A neutral Ca vacancy in Ca2Ir4Ga3Al (P-4m2) (30-atom cell) was studied in DFT-PBEsol, where its density of electronic states g(E) within roughly 0.4 eV on either side of the Fermi level equals 0.443 states/eV per atom.
Within HSE12s, a neutral missing Te atom (VTe) (site 1 of 2) in Sc6Ge2PTe3 (C2/m) (36-atom host supercell) is found to have a density of electronic states g(E) within roughly 0.4 eV on either side of the Fermi level of 0.276 states/eV per atom.
SrPd2GaSi (P4/nmm) was studied in r2SCAN+SOC, where its density of electronic states g(E) within roughly 0.4 eV on either side of the Fermi level equals 0.524 states/eV per atom.
Within r2SCAN+rVV10, ScV3Ru4 (P4/mmm) is found to have a density of electronic states g(E) within roughly 0.4 eV on either side of the Fermi level of 1.149 states/eV per atom.
Within DFT (LDA), MgPt3 (Cmmm) is found to have a density of electronic states g(E) within roughly 0.4 eV on either side of the Fermi level of 0.637 states/eV per atom, a modulus of rigidity (Hill average) of 88.16 GPa, a modulus of elasticity (Hill average) of 234.6 GPa and a Poisson's ratio (Hill) of 0.331.
Within DFT-HSE06, a neutral interstitial H atom (H_i) in Sc2Pd2Ge3 (P21/m) (28-atom host supercell) is found to have a density of electronic states g(E) within roughly 0.4 eV on either side of the Fermi level of 0.344 states/eV per atom.
Within SOGGA, PtPd2Ag3 (P-3m1) (remark: doubtful) is found to have a density of electronic states g(E) within roughly 0.4 eV on either side of the Fermi level of 0.633 states/eV per atom.
VPt3 (Pm-3m) was studied in DFT (LDA), where its density of electronic states g(E) within roughly 0.4 eV on either side of the Fermi level equals 1.026 states/eV per atom, its spin polarization near the Fermi level equals 61.39 %, its highest spin moment of any atom equals 1.325 Bohr magnetons, its magnetocrystalline anisotropy energy E_MCA (positive favors an easy axis) equals 0.000 meV atom⁻¹, its MCA energy density (+ easy axis, − easy plane) equals 0.000 MJ/m³ and its local orbital moment on the most magnetic species equals 0.017 Bohr magnetons. Measurements on VPt3 (phase not stated) find an ordered moment of 1 μB (for V, 1.7 K, atomically ordered).
Within DFT (LDA), Te at the S position (TeS) in Nb2SC MAX phase (sublattice concentration 1/8) is found to have a density of electronic states g(E) within roughly 0.4 eV on either side of the Fermi level of 0.457 states/eV per atom.
Within DFT-HSE06, a neutral Ti vacancy (site 1 of 2) in Ti4AlSiC2 (P-6m2) (32-atom cell) is found to have a density of electronic states g(E) within roughly 0.4 eV on either side of the Fermi level of 0.305 states/eV per atom.
AgCu2 (C2/m) was studied in HISS, where its density of electronic states g(E) within roughly 0.4 eV on either side of the Fermi level equals 0.218 states/eV per atom.
WPt5 (Cmmm) was studied in DFT-HSE06, where its density of electronic states g(E) within roughly 0.4 eV on either side of the Fermi level equals 0.630 states/eV per atom.
Within DFT-PBEsol, Zr substituting for Y in YScIr (P31m) (1 in 9) is found to have a density of electronic states g(E) within roughly 0.4 eV on either side of the Fermi level of 1.001 states/eV per atom.
ZrTi2Pt9 (P-3m1) was studied in vdW-DF2, where its density of electronic states g(E) within roughly 0.4 eV on either side of the Fermi level equals 0.661 states/eV per atom.
Neutral Cu on the Zn site (CuZn) (next to 10 Cu and 4 Zn) in Cu4Zn3 (I4/mmm) (35-atom host supercell) was studied in rMS-RPBEl, where its density of electronic states g(E) within roughly 0.4 eV on either side of the Fermi level equals 0.275 states/eV per atom.
Within vdW-DF-cx, TiWO4 (Pnc2) is found to have a density of electronic states g(E) within roughly 0.4 eV on either side of the Fermi level of 0.650 states/eV per atom.
Ta at the In position (TaIn) (7-fold site) in Pd3In7 (Im-3m) (sublattice concentration 1/28) was studied in HISS, where its density of electronic states g(E) within roughly 0.4 eV on either side of the Fermi level equals 0.224 states/eV per atom.
A neutral Au interstitial in LaAu4Ga3 (P4/mmm) (32-atom cell) was studied in DFT-r2SCAN, where its density of electronic states g(E) within roughly 0.4 eV on either side of the Fermi level equals 0.380 states/eV per atom.
Within r2SCAN+D3(BJ), Cu substituting for Ag (site 1 of 3) in Pt3Ag5 (R-3m) (1 in 20) is found to have a density of electronic states g(E) within roughly 0.4 eV on either side of the Fermi level of 0.377 states/eV per atom.
Within DFT-r2SCAN, As at the Sn position (AsSn) in HfPd9Sn2 (P4/mmm) (sublattice concentration 1/4) is found to have a density of electronic states g(E) within roughly 0.4 eV on either side of the Fermi level of 0.303 states/eV per atom.
Within DFT (LDA), Fe3PtNi4 (Cmmm) is found to have a density of electronic states g(E) within roughly 0.4 eV on either side of the Fermi level of 0.981 states/eV per atom, a spin polarization near the Fermi level of -45.66 % and a highest spin moment of any atom of 2.723 Bohr magnetons.
Ta6PdRhPt4 (I4/mmm) was studied in DFT-r2SCAN, where its density of electronic states g(E) within roughly 0.4 eV on either side of the Fermi level equals 0.590 states/eV per atom, its modulus of rigidity (Hill average) equals 112.5 GPa, its modulus of elasticity (Hill average) equals 294.4 GPa, its excess enthalpy over a mechanical mixture of P4/mmm Ta3RhPt2 and P4/mmm Ta3PdPt2 equals -1.050 meV atom⁻¹ and its Poisson's ratio (Hill) equals 0.309.
TiV2SnO (Cmcm) was studied in DFT (LDA), where its density of electronic states g(E) within roughly 0.4 eV on either side of the Fermi level equals 0.725 states/eV per atom.
Zn at the Ge position (ZnGe) in BaMg2AgGe (I4mm) (sublattice concentration 1/5) was studied in DFT-HSE06, where its density of electronic states g(E) within roughly 0.4 eV on either side of the Fermi level equals 0.406 states/eV per atom.
Within DFT (LDA), a neutral Sn vacancy in Pd8AuSn6 (R-3) (30-atom cell) is found to have a density of electronic states g(E) within roughly 0.4 eV on either side of the Fermi level of 0.427 states/eV per atom.
Neutral Ir on the Ga site (IrGa) in Ir2Zn2Ga (P4/mbm) (30-atom host supercell) was studied in DFT-r2SCAN, where its density of electronic states g(E) within roughly 0.4 eV on either side of the Fermi level equals 0.311 states/eV per atom.
A neutral missing Ru atom (VRu) in Hf2RuGe2 (P4/mbm) (30-atom host supercell) was studied in r2SCAN+SOC, where its density of electronic states g(E) within roughly 0.4 eV on either side of the Fermi level equals 0.332 states/eV per atom.
Within HISS, N at the C position (NC) in ScZrSnC (P-6m2) (sublattice concentration 1/8) is found to have a density of electronic states g(E) within roughly 0.4 eV on either side of the Fermi level of 0.274 states/eV per atom.
Within DFT-r2SCAN, Lu substituting for In in AuIn2 (Fm-3m) (1 in 16) is found to have a density of electronic states g(E) within roughly 0.4 eV on either side of the Fermi level of 0.333 states/eV per atom.
Sb at the Ge position (SbGe) in La3Pt3Ge (P-1) (sublattice concentration 1/4) was studied in optB88-vdW, where its density of electronic states g(E) within roughly 0.4 eV on either side of the Fermi level equals 0.729 states/eV per atom.
Within r2SCAN+SOC, a substitutional Pt dopant (PtW) (12-fold site) in tungsten (Pm-3n) (sublattice concentration 1/32) is found to have a density of electronic states g(E) within roughly 0.4 eV on either side of the Fermi level of 0.433 states/eV per atom.
Hf at the Zr position (HfZr) in Y3Zr3TaN8 (R-3m) (sublattice concentration 1/12) was studied in DFT-r2SCAN, where its density of electronic states g(E) within roughly 0.4 eV on either side of the Fermi level equals 0.175 states/eV per atom.